Computed values

With r2SCAN on HSE06 geometries, we obtain for Ga_Mg–Sc_Mg in MgO (charge +1, spin 1/2, about C2v symmetry, nucleus: Sc with 6 O at 2.09 to 2.12 Å, part of the defect, 3.07 Å from the atom with the most spin) (remark: not checked against measurements; this charge is never the stable one) a quadrupole coupling eQVzz/h of ⁴⁵Sc of -7.69 MHz.

With binary-encounter-Bethe (BEB) theory on Hartree-Fock orbitals with an ωB97M-V threshold, we obtain for gaseous Fe(CO)4(PF3) (name: tetracarbonyl(trifluorophosphine)iron) (remark: not checked against measurements; its ionization threshold is unsure) a total electron-impact ionization cross section at 70 eV of 16.1 Å², a total electron-impact ionization cross section at 100 eV of 17.3 Å², a total electron-impact ionization cross section at 200 eV of 15.8 Å², a total electron-impact ionization cross section at 500 eV of 10.4 Å² and a total electron-impact ionization cross section at 1000 eV of 6.64 Å².

Calculations on As substituting for Si close to the interface of SiO2 with the polar 4H-SiC surfaces (2.5 Å into the amorphous SiO2 from interface 2, the C face, (000-1), of 4H-SiC against SiO2, at a site bonded to 1 C + 3 O) with HISS (remark: one site in one model; its depth differs with its charge; the same calculation in HSE06 missed its lab check) yield an effective correlation energy U (charge 0) of 0.65 eV.

Calculations on Rh/Au(111) (single adatom) with transition-state theory on RPBE with r2SCAN+rVV10's prefactor (remark: the same calculation in r2SCAN+rVV10 missed its lab check on barriers; functionals disagree on its spin) yield a rate per path of hopping in the easiest direction (25 °C) of 2.6e+10 s⁻¹ and a rate per path of hopping in the easiest direction (100 °C) of 6.5e+10 s⁻¹.

Calculations on the reaction CoCl2* + Si* → CoCl* + SiCl* on Co/Si-terminated CoSi2(110) with optB88-vdW//rev-vdW-DF2 (remark: the same calculation in rev-vdW-DF2 missed its lab check; the saddle is only one stage's, and another may be higher; DFT didn't follow the whole path) yield an activation barrier from the separately adsorbed reactants of 0.42 eV.

With LDA, we obtain for perovskite SrHfO3 with 2 Bi for Sr and 1 Sr vacancy in 8 formula units (lowest arrangement found, stress-free, space group Pm, pseudocubic axes a ≤ b ≤ c) (remark: not checked against measurements; includes local shifts around the defects) a mean polar displacement of Hf along a of 0.000 Å, a mean polar displacement of Hf along b of 0.019 Å and a mean polar displacement of Hf along c of 0.041 Å.

With r2SCAN+rVV10, we obtain for wurtzite ZnO with scandium substituted on 8.33% of cation sites and a compensating cation-vacancy concentration of 4.17% of cation sites (stress-free, one quasi-random Zn42Sc4O48 cell, single domain) (remark: not checked against measurements) an elastic constant C11 of 187 GPa, an elastic constant C12 of 122 GPa, an elastic constant C13 of 101 GPa, an elastic constant C33 of 158 GPa and an elastic constant C44 of 37 GPa.

Calculations on the point defect Ta_i in ordered In0.5Al0.5P in P-4m2 (with the pure elements as reservoirs) with HSE06 (remark: a lower state may be missing; a hybrid suits this metal reservoir poorly; not checked against measurements) yield a formation energy with Fermi level in mid gap of 3.79 eV, a most stable charge with Fermi level in mid gap of 2 e, a formation energy with Fermi level at valence band top (charge +4) of 0.97 eV, a formation energy with Fermi level at valence band top (charge +2) of 1.52 eV, a formation energy with Fermi level at valence band top (charge +1) of 2.67 eV and a formation energy with Fermi level at valence band top (charge 0) of 4.41 eV.